Computed values

formula	symmetry	functional	formation enthalpy [eV/atom]
Cu3NiSe4	P-43m, cubic	r²SCAN	-0.2
CoAuIn3	P3m1	r²SCAN	-0.1